Calculated properties

a-Al2O3/a-InGaZn4O7 interface with a nearby oxygen vacancy, 6.7 Å into the amorphous InGaZn4O7 from interface 2, total charge +2, reaction: H in the O vacancy + H on a nearby anion → the vacancy + H2 by HISS (remark: one path at one site in one model; may include a change elsewhere in the stack; not checked against measurements) => forward activation energy 1.56 eV, reverse activation energy 0.64 eV, energy difference between final and initial states, E_f − Ei 0.92 eV
regular Ga-O bond near the interface of amorphous SiO2 on β-Ga2O3(010), 1.5 Å into the β-Ga2O3 from interface 1, total charge 0, reaction: Ga-O + H2 → Ga-H + H-O by HISS (remark: one path at one site in one model; not checked against measurements) => forward activation energy 1.34 eV, reverse activation energy 0.67 eV, energy difference between final and initial states, E_f − Ei 0.67 eV
Si dangling bond, Si_3 backbonds, near the SiO2/Si0.75Ge0.25(001) interface with Si0.75Ge0.25 pseudomorphic to Si, 0.8 Å into the Si0.75Ge0.25 from interface 2, total charge 0, reaction: Si• + HCl → Si-Cl + H by r2SCAN+rVV10 (remark: one path at one site in one model; the released atom ends up bonded, not free; not checked against measurements) => forward activation energy 0.37 eV, reverse activation energy 1.18 eV, energy difference between final and initial states, E_f − Ei -0.81 eV
threefold-coordinated C atom (Si_3≡C•) near the interface of SiO2 on polar 4H-SiC faces, 0.8 Å into the 4H-SiC from interface 2, the C face, (000-1), of 4H-SiC against SiO2, total charge 0, reaction: C• + H2 → C-H + H by HISS (remark: one path at one site in one model; the H2 is bound to the site; the released atom ends up bonded, not free; a doubtful saddle; no saddle lies above both ends; the same calculation in HSE06 missed its lab check) => forward activation energy 0.00 eV, reverse activation energy 1.10 eV
a-SiO2/a-InGaZnO4 interface with a nearby oxygen vacancy, 3.1 Å into the amorphous InGaZnO4 from interface 2, total charge +2, reaction: H in the O vacancy + H on a nearby anion → the vacancy + H2 by HISS (remark: one path at one site in one model; the H2 is bound to the site; the reactants have a lower arrangement; not checked against measurements) => forward activation energy 1.18 eV
V_O near the SiO2/Si(001) interface, model 2, 5.0 Å into the amorphous SiO2 from interface 1, total charge 0, reaction: Si-Si + H2O → Si-OH + H-Si by r2SCAN+rVV10 (remark: one path at one site in one model; may include a change elsewhere in the stack; not checked against measurements) => forward activation energy 1.35 eV, reverse activation energy 2.97 eV, energy difference between final and initial states, E_f − Ei -1.62 eV
a-HfO2/a-In3GaZn2O8 interface with a nearby oxygen vacancy, 0.5 Å into the amorphous In3GaZn2O8 from interface 1, total charge +2, reaction: H in the O vacancy + H on a nearby anion → the vacancy + H2 by HSE06 (remark: one path at one site in one model; the reactants have a lower arrangement; not checked against measurements) => forward activation energy 0.89 eV, energy difference between final and initial states, E_f − Ei 0.76 eV
a-HfO2/a-InGaZnO4 interface with a nearby oxygen vacancy, 2.4 Å into the amorphous InGaZnO4 from interface 1, total charge +2, reaction: H in the O vacancy + H on a nearby anion → the vacancy + H2 by HISS (remark: one path at one site in one model; not checked against measurements) => forward activation energy 1.07 eV, reverse activation energy 0.52 eV, energy difference between final and initial states, E_f − Ei 0.54 eV